phosphosilicate glass with one P to eight Si (modelled as Si32P4O74), one HCl molecule, at one cell's bottleneck, in a ring of 8 Si and 8 O atoms, centred 2.17 Å from the nearest atom of the undisturbed glass, closest contact H to O 2.29 Å, at the transition state
functional: r2SCAN+rVV10
remark: the glass is a bond-switching model; for the intact gas, which may also react with the glass
Bader charge of the molecule: 0.03 e
bond length in the molecule: 1.295 Å
largest displacement of an atom of the glass: 0.69 Å
strain energy of the glass: 0.75 eV

SiO2 (amorphous, low density), one H2 molecule, at one cell's bottleneck, in a ring of 10 Si and 10 O atoms, centred 2.84 Å from the nearest atom of the undisturbed glass, closest contact H to O 2.56 Å, at the transition state
functional: r2SCAN+rVV10
remark: the glass is a bond-switching model; the top is approximate, as no saddle converged
Bader charge of the molecule: 0.00 e
bond length in the molecule: 0.744 Å
largest displacement of an atom of the glass: 0.06 Å
strain energy of the glass: 0.00 eV

amorphous Si4O5N2 network, one CO molecule, at one cell's bottleneck, in a ring of 8 Si, 3 N and 5 O atoms, centred 1.92 Å from the nearest atom of the undisturbed glass, closest contact C to O 2.34 Å, at the transition state
functional: r2SCAN+rVV10
remark: a learned potential made the glass; for the intact gas, which may also react with the glass
Bader charge of the molecule: -0.04 e
bond length in the molecule: 1.139 Å
largest displacement of an atom of the glass: 0.59 Å
strain energy of the glass: 0.47 eV

B- and P-doped silica glass with B:P:Si = 3:2:14 (simulated as Si28B6P4O75), one NO molecule, at one cell's bottleneck, in a ring of 5 Si, 3 B, 2 P and 10 O atoms, centred 1.93 Å from the nearest atom of the undisturbed glass, closest contact N to O 2.33 Å, at the transition state
functional: r2SCAN+rVV10
remark: the glass is a bond-switching model; the search can miss sites where the gas takes an electron or reacts
Bader charge of the molecule: -0.08 e
share of the free molecule's spin that stays on it: 0.97
bond length in the molecule: 1.174 Å
largest displacement of an atom of the glass: 0.76 Å
strain energy of the glass: 0.57 eV

hydrogenated amorphous silicon carbonitride (SiCN:H) with 21% H (modelled as Si46N32C26H28), one NH3 molecule, at one cell's bottleneck, in a ring of 11 Si, 5 C and 6 N atoms, centred 1.79 Å from the nearest atom of the undisturbed glass, closest contact H to N 1.85 Å, at the transition state
functional: r2SCAN+rVV10
remark: the glass is a bond-switching model; for the intact gas, which may also react with the glass
Bader charge of the molecule: -0.03 e
longest bond length in the molecule: 1.023 Å
largest displacement of an atom of the glass: 1.37 Å
strain energy of the glass: 0.54 eV

hydrogenated amorphous silicon nitride (SiN:H) with 20% H (modelled as Si44N62H26), one HF molecule, at one cell's bottleneck, in a ring of 7 Si and 7 N atoms, centred 0.88 Å from the nearest atom of the undisturbed glass, closest contact H to H 1.09 Å, at the transition state
functional: r2SCAN+rVV10
remark: the glass is a bond-switching model; for the intact gas, which may also react with the glass
Bader charge of the molecule: -0.17 e
bond length in the molecule: 1.013 Å
largest displacement of an atom of the glass: 1.24 Å
strain energy of the glass: 1.70 eV

organosilicate glass (SiCOH) with two methyl groups to three Si (modelled as Si27C18O45H54), one HCl molecule, at one cell's lowest site, centred 2.73 Å from the nearest atom of the undisturbed glass, closest contact H to O 1.92 Å, at rest
functional: r2SCAN+rVV10
remark: the glass is a bond-switching model
Bader charge of the molecule: 0.00 e
bond length in the molecule: 1.300 Å
largest displacement of an atom of the glass: 0.23 Å
strain energy of the glass: 0.03 eV

organosilicate glass (SiCOH) with one methyl group to each Si (modelled as Si22C22O33H66), one HCl molecule, at one cell's lowest site, centred 2.51 Å from the nearest atom of the undisturbed glass, closest contact H to O 1.82 Å, at rest
functional: r2SCAN+rVV10
remark: the glass is a bond-switching model
Bader charge of the molecule: -0.03 e
bond length in the molecule: 1.303 Å
largest displacement of an atom of the glass: 0.39 Å
strain energy of the glass: 0.04 eV

amorphous Si40O40N18C10H14 cell representing SiOCN with 11 at.% H, one CH4 molecule, at one cell's lowest site, centred 2.6 Å from the nearest atom of the undisturbed glass, closest contact H to H 2.35 Å, at rest
functional: r2SCAN+rVV10
remark: the glass is a bond-switching model
Bader charge of the molecule: 0.00 e
longest bond length in the molecule: 1.093 Å
largest displacement of an atom of the glass: 0.06 Å
strain energy of the glass: 0.00 eV

hydrogenated amorphous carbon (a-C:H) with 36% H (modelled as C96H54), one HCl molecule, at one cell's bottleneck, in a ring of 25 C atoms, centred 1.47 Å from the nearest atom of the undisturbed glass, closest contact H to H 1.94 Å, at the transition state
functional: r2SCAN+rVV10
remark: the glass is a bond-switching model; for the intact gas, which may also react with the glass
Bader charge of the molecule: -0.01 e
bond length in the molecule: 1.285 Å
largest displacement of an atom of the glass: 0.93 Å
strain energy of the glass: 1.10 eV

amorphous Si44O66 (SiOₓ, x = 1.5), one H2O molecule, at one cell's lowest site, centred 2.79 Å from the nearest atom of the undisturbed glass, closest contact H to O 2.07 Å, at rest
functional: r2SCAN+rVV10
remark: the glass is a bond-switching model
Bader charge of the molecule: -0.01 e
longest bond length in the molecule: 0.972 Å
largest displacement of an atom of the glass: 0.11 Å
strain energy of the glass: 0.04 eV

amorphous HfO2 network, one N2 molecule, at one cell's lowest site, centred 2.18 Å from the nearest atom of the undisturbed glass, closest contact N to O 2.34 Å, at rest
functional: r2SCAN+rVV10
remark: a learned potential made the glass; for the intact gas, which may also react with the glass
Bader charge of the molecule: -0.15 e
bond length in the molecule: 1.116 Å
largest displacement of an atom of the glass: 0.35 Å
strain energy of the glass: 0.49 eV

amorphous Si36O75H6 cell representing SiO2 with one OH per six silicon atoms, one NH3 molecule, at one cell's lowest site, centred 2.25 Å from the nearest atom of the undisturbed glass, closest contact N to H 1.60 Å, at rest
functional: r2SCAN+rVV10
remark: the glass is a bond-switching model
Bader charge of the molecule: 0.09 e
longest bond length in the molecule: 1.020 Å
largest displacement of an atom of the glass: 1.18 Å
strain energy of the glass: 0.25 eV

a-Si:H (10% H, H12Si108 cell), one CH4 molecule, at one cell's lowest site, centred 2.53 Å from the nearest atom of the undisturbed glass, closest contact H to H 2.21 Å, at rest
functional: r2SCAN+rVV10
remark: a learned potential made the glass
Bader charge of the molecule: -0.04 e
longest bond length in the molecule: 1.095 Å
largest displacement of an atom of the glass: 0.09 Å
strain energy of the glass: 0.02 eV

organosilicate glass (SiCOH) with CH2 as a quarter of its bridges (modelled as Si32C16O48H32), one NO molecule, at one cell's lowest site, centred 2.59 Å from the nearest atom of the undisturbed glass, closest contact O to H 2.57 Å, at rest
functional: r2SCAN+rVV10
remark: the glass is a bond-switching model; the search can miss sites where the gas takes an electron or reacts; a lower site may be missing
Bader charge of the molecule: -0.01 e
share of the free molecule's spin that stays on it: 0.99
bond length in the molecule: 1.166 Å
largest displacement of an atom of the glass: 0.05 Å
strain energy of the glass: 0.00 eV

Si36N22C28H54 model of a-SiCN:H at 39 at% H, one CO molecule, at one cell's lowest site, centred 2.22 Å from the nearest atom of the undisturbed glass, closest contact O to H 2.52 Å, at rest
functional: r2SCAN+rVV10
remark: the glass is a bond-switching model; for the intact gas, which may also react with the glass
Bader charge of the molecule: -0.04 e
bond length in the molecule: 1.139 Å
largest displacement of an atom of the glass: 0.52 Å
strain energy of the glass: 0.05 eV